Calculated properties

compound & case & theory & workfunction [eV] & nearest-neighbor distance from the first layer to substrate Rh [Å] & Bader charge q per atom, first atomic layer [e] & layer-resolved Hirshfeld spin moment per atom of the top layer, absolute value [Bohr magnetons] & d-band center of the top layer relative to the Fermi level [eV] \\
\hline
Ag lattice-matched in-plane to an Rh(100) substrate & 3 atomic layers & r2SCAN+rVV10 & 4.44 & 2.86 & 0.03 & 0.00 & -4.55 \\